DFT results

Q: What does HSE06 give for a vacancy of O in HfZrO4 in Pc (polar orthorhombic phase, Hf and Zr in alternate (001) planes, charge -1, spin 1/2, on the O site with 2 Hf and 2 Zr at a mean 2.19 Å, about C1 symmetry, nucleus: Zr with 6 O at 2.10 to 2.42 Å, with the most spin)?
A: The spin density integrated over the atom's Voronoi cell is 0.296 electrons, the s-orbital spin population in the atom's PAW sphere is 0.021 electrons, the d-projected spin magnetization within the atom's PAW sphere is 0.188 electrons and the f-projected spin magnetization within the atom's PAW sphere is 0.001 electrons.

Task: estimate the LAK result for padmaite (BiPdSe) (geometry optimized at the r²SCAN level).
Answer: G/A (ballistic) across (001) 0.254 ×10¹⁵ S/m², G/A (ballistic) across (110) 0.243 ×10¹⁵ S/m² and G/A (ballistic) across (111) 0.244 ×10¹⁵ S/m²

Q: What does r2SCAN+rVV10//rev-vdW-DF2 give for the reaction PhEt* + O* → cyclo[C(CHCH3)CHCHCHCHCH]* + OH* on Mo(321) (PhEt: ethylbenzene) (remark: not checked against measurements)?
A: The ΔE_rxn (species adsorbed separately) is -0.22 eV.

Task: estimate the PBEsol result for the N–vacancy pair in silicon (minimum-energy geometry along the jump path) (remark: the same calculation in r2SCAN missed its lab check).
Answer: lowest principal value of the force dipole tensor at defect charge q = 0 (positive when it dilates the crystal) -36.7 eV, intermediate principal elastic dipole component, charge 0 (sign convention: positive = expansive) -23.5 eV and elastic dipole tensor, max. principal value (q = 0, > 0 for expansion) -4.6 eV

Q: What does ωB97M-V/SMD//B3LYP-D4 give for the first transition state in the aqueous cleavage of the Si-Si bond of SiHF2-SiH3 (a cluster model of silicon) by HF2⁻ (3 further explicit waters, etchant at 1 mol/L, associative path; at this point: Si-F forms)?
A: The WBI of the Si–Si bond to the leaving group is 0.95, the q_IAO(central Si) is 1.32 e, the IAO-derived partial atomic charge on the Si being displaced is 0.35 e and the Si-F Wiberg bond order (forming bond) is 0.17.

Task: estimate the PBEsol (partly with r2SCAN force constants) + T-matrix and Boltzmann transport result for Pt at a substitutional site in diamond (carbon) (q = -1, S = 3/2, without phonon–carrier scattering, n_def = 1×10²⁰ cm⁻³) (remark: the same calculation in r2SCAN missed its lab check on dopants that give free carriers; leaves out scattering by the defect's spin or reorientation; from a small supercell, whose images affect the defect strongly).
Answer: lattice thermal conductivity reduction at 300 K 81 % and added lattice thermal resistivity Δ(1/κL) at 300 K 1.8 m K/kW

Task: estimate the r2SCAN+rVV10 result for manganese cluster (n = 6) on a bare monoclinic-phase HfO2(-111) substrate (minimum-energy surface-parallel geometry) (remark: the flat form isn't level).
Answer: shortest Mn-Mn distance in the cluster 2.42 angstrom, nearest-neighbour distance to surface O 1.97 angstrom, cluster charge by Bader (QTAIM) partitioning 1.29 e, cluster-projected net spin moment, Hirshfeld scheme 3.2 Bohr magnetons and metal–support adhesion energy of the whole cluster, with the free cluster held in its adsorbed shape (positive if bound) 7.69 eV

Task: estimate the LDA result for 3-layer MoS2 with AbA BcB CaC stacking (stacking order: bottom → top, anions: uppercase) (remark: not checked against measurements).
Answer: difference in mean electrostatic potential at the atomic sites (layer 2 minus layer 1, counted from the bottom) -68.6 mV and difference in mean electrostatic potential at the atomic sites (layer 3 minus layer 2, counted from the bottom) -96.6 mV

Task: estimate the RPBE//r2SCAN+rVV10 result for H2 adsorbed on a full inhibitor layer of ethanethiol (bound by EtSH → C2H5S* + ½ H2; 6.1 per nm²) on bare Cu(111) (1.48 nm² cell) (remark: r2SCAN+rVV10 missed its lab check on layers' densities and losses).
Answer: molecular E_ads, negative for exothermic adsorption 0.01 eV

Task: estimate the B3LYP-D4/C-PCM result for the fourth intermediate in the aqueous cleavage of the Si-O bond of SiF3-OSi(OH)3 (a cluster model of SiO2) by HF with H3PO4 (3 further explicit waters, etchant at 1 mol/L, its parts already together, associative path; at this point: adduct).
Answer: length of the Si–O bond to the leaving group 1.985 angstrom

Task: estimate the HSE06 ΔSCF result for a Si atom (bonded to 2 Si at 2.33 to 2.34 Å and 1 Ge at 2.35 Å; 0.0 Å from the defect's centre; 0.6 Å into the Si0.75Ge0.25 from the interface) at a Si dangling bond (backed by two Si and one Ge) (charge -1; 0.6 Å into the Si0.75Ge0.25 from the interface) in a stack of SiO2 on Si0.75Ge0.25(110) pseudomorphic to Si (remark: atoms' shifts narrowly missed their lab check; one small model of the interface; the frozen core made Si's shifts 12% too large in test molecules).
Answer: Si 2p core-level shift relative to the same atom in the defect-free structure -1.54 eV

Q: What does scalar-relativistic r2SCAN give for a free pair of neutral arsenic and selenium atoms (lowest electronic state found, unrestricted calculation)?
A: The ⟨S²⟩ at 1.2 Å is 0.76, the ⟨S²⟩ at 1.3 Å is 0.76, the ⟨S²⟩ at 1.4 Å is 0.76, the ⟨S²⟩ at 1.5 Å is 0.76, the ⟨S²⟩ at 1.6 Å is 0.76 and the ⟨S²⟩ at 1.8 Å is 0.76.